We ran RPBE on an ordered alloy formed by replacing 1 out of every 16 W atoms with Cd in W [Im-3m, #229] (neutral W15Cd supercell, space group Pm-3m, uniaxial tension along [100], transverse stresses relaxed) and found that its true stress σ at a tensile strain of 1% is 3.15 GPa, its true stress σ at a tensile strain of 2.5% is 7.45 GPa, its true stress σ at a tensile strain of 5% is 13.4 GPa, its true stress σ at a tensile strain of 7.5% is 17.5 GPa, its true stress σ at a tensile strain of 10% is 19.5 GPa and its true stress σ at a tensile strain of 12.5% is 19.9 GPa.
When a rearranged form of fluorinated α-Al2O3(1-102), with terminal F and bridging F, after adsorbing 3.3 HF per nm² (surface unit cell of 1.22 nm²) is calculated with r2SCAN+rVV10 (remark: a rebuilt layer, which a real surface needn't reach; from a provisional projection), the ICOHP_avg of unbroken back bonds to F and O (pre-modification, surface Al that bonds to 1 added F) is -5.75 eV and the average ICOHP of intact back bonds to F and O after modification, for surface Al bonded to 1 added F is -5.00 eV.